DFT results

1. KVO$_2$(SeO$_4$)·3H$_2$O in P2$_1$, monoclinic: DFT (r2SCAN) E$_{form}$ -1.38 eV per atom
2. Ti$_{12}$CuZn$_3$ in P4/mmm, tetragonal: DFT (r2SCAN) d ln M/d ln V 4.47, bulk modulus 109 GPa
3. Ba$_2$AgAuBi$_2$ in P-6m2, hexagonal: r2SCAN+rVV10 ε$_2$^inter(3 eV) 11, ε$_2$^inter(5 eV) 6.2
4. SrSn$_2$S$_3$ in P2$_1$/c, monoclinic: r2SCAN+rVV10 shifted to the HSE06 gap long-wavelength limit of the optical refractive index n$_∞$ 3.08, ε$_∞$ 9.48, real part of the complex refractive index at 589 nm 3.93, optical anisotropy Δn in the long-wavelength limit 0.271, birefringence Δn at 589 nm 0.422, direct optical absorption onset E$_{onset}$ at 1 μm⁻¹ 1.69 eV
5. Ti$_2$Nb$_2$Ir in I4/mmm, tetragonal: DFT (r2SCAN) maximum ρλ over the transport axes 29.0 ×10⁻¹⁶ Ω m²
6. YPtAl in P2$_1$/m, monoclinic: DFT (r2SCAN) first-neighbor distance r(Pt–Al) 2.57 angstrom, first-neighbor distance r(Y–Pt) 2.78 angstrom
7. Cr$_4$Ni$_5$Rh$_4$ in I4/m, tetragonal: DFT (r2SCAN) volume per atom 12.4 Å³/atom
8. VRhIr$_6$ in P4/mmm, tetragonal: DFT (r2SCAN) bandgap calculated with spin–orbit coupling (SOC) 0.00 eV